First-principles data

[r2SCAN] Al substituting for Mo at the coincidence interface of tetragonal MoSi2(110) with Ta-terminated WC-type TaN(0001), one solute atom per 0.71 nm², matched at 4:9 surface cells, rotated by 0.1°, TaN strained by 2.8% and 2.5% (remark: not checked against measurements; an idealized interface, with no sites tried inside the TaN; the host has moments that may be an artifact; the conductor would break within itself first): energy of segregation to the TaN free surface created by fracture, from a substitutional site in bulk MoSi2 (negative if exothermic) = -2.74 eV
[r2SCAN] Al substituting for Mo at the coincidence interface of tetragonal MoSi2(110) with Si-terminated 3C-SiC(111), one solute atom per 0.71 nm², matched at 4:9 surface cells, rotated by 0.1°, SiC strained by -2% and -2.3% (remark: not checked against measurements; an idealized interface, with no sites tried inside the SiC): E_seg,FS (substitutional site in bulk MoSi2, solute on the MoSi2 fracture surface, negative if favourable) = -3.21 eV